Calculated properties

| compound | space group | case | lab value | method | computed Eg [eV] |
|---|---|---|---|---|---|
| tetragonal BSi2As | I-42d | (001) plane strained biaxially by +1.5%, remaining dimensions unchanged | - | HSE06 | 0.68 |
| Ti6CSb2 | P-62m | - | - | HSE06 | 0.00 |
| trigonal Zr2SSeTe2 | P3m1 | under biaxial strain of -1% in the (0001) plane | - | r2SCAN+rVV10 | 0.00 |
| orthorhombic Sc4PAs3 | Cmmm | uniaxial [010] strain of +1.5% | - | HSE06 | 0.00 |
| tetragonal CaPbF4 (calcium lead fluoride) | P4/mmm | - | - | LDA | 4.14 |
| Hf3Si5C8 | P3m1 | - | - | HSE06 | 1.34 |
| hexagonal Y-Pd-Al compound YPd2Al3 | P6/mmm | - | - | HSE06 | 0.00 |
| monoclinic Sn2ZnO3 (tin zinc oxide) | P21/m | - | - | DD-RSH-CAM | 2.96 |
| monoclinic Lu2TaNbSe8 (lutetium tantalum niobium selenide) | P2 | - | - | DD-r2SCANH | 1.01 |
| trigonal Hg4Zn2S3Se3 | P3m1 | under biaxial strain of -2.25% in the (0001) plane | - | revPBE0 | 1.01 |
| tetragonal yttrium dicarbide | I4/mmm | +2% uniaxial deformation along [110], cell otherwise fixed | unstrained YC2 (CaC2 type (C11a), body-centred tetragonal, I4/mmm): band gap 0 eV (a metal, no gap) | HISS | 0.00 |
| tetragonal bismuth arsenate | I41/a | under biaxial strain of -1.5% in the (110) plane | - | mTASK | 4.36 |
| monoclinic YGa2Cu3O6 (yttrium gallium copper oxide) | C2/m | - | - | SCAN+rVV10 | 1.60 |
| rhombohedral InGa3P3As | R3m | under biaxial strain of -1% in the (0001) plane | - | PBEsol | 0.33 |
| hexagonal close-packed aluminum | - | uniaxial [0001] strain of +1.6% | unstrained Al (phase not stated): band gap 0 eV (a metal, no gap) | PBEsol | 0.00 |
| Be2Si2Bi3Sb | C2 | - | - | r2SCAN50+SOC | 2.04 |